{"formula": "K2Au2ZrTe4", "sg": "No. 5", "xc": "B1WC", "computed bandgap energy [eV]": 1.08}
{"formula": "TiNb3Se8", "sg": "No. 164", "xc": "r²SCAN+D3(BJ)", "computed bandgap energy [eV]": 0.00}